DFT results

formula; symmetry; system; method; result
ordered Sc₃Sn₀.₅Ge₀.₅S₂; C2/m, no. 12; -1% uniaxial strain along [010]; r²SCAN; "maximum first-shell bond length around germanium 2.753 Å; average transverse strain 0.283 %"
CuMn₅Ge₂; Amm2, no. 38; -; r²SCAN; maximum first-shell bond length around germanium 2.764 Å
W2Si3Ge; Amm2; -; r²SCAN; maximum first-shell bond length around germanium 2.662 Å
Ge₅Si₄C; Imm2, no. 44; -1.5% biaxial strain in the (001) plane; r²SCAN; "maximum first-shell bond length around germanium 2.389 Å; strain perpendicular to the (001) plane 1.090 %"
SnGeSeTe; Pm; -3% biaxial strain in the (001) plane; r2SCAN+rVV10; "maximum first-shell bond length around germanium 2.740 Å; strain perpendicular to the (001) plane 1.433 %"
Hf4Ti2SiGe3; Amm2; -1.2% uniaxial strain along [100]; r²SCAN; "maximum first-shell bond length around germanium 2.823 Å; average transverse strain 0.330 %"
Ce3Pt4Ge2Si2; Immm; at 4.5 GPa; PBEsol; "maximum first-shell bond length around germanium 2.446 Å; ΔV/V0 -3.212 %"
Nb₂Zr₂Ge₃; C2/m, no. 12; +2.25% biaxial strain in the (001) plane; r²SCAN; "maximum first-shell bond length around germanium 3.031 Å; strain perpendicular to the (001) plane -1.343 %"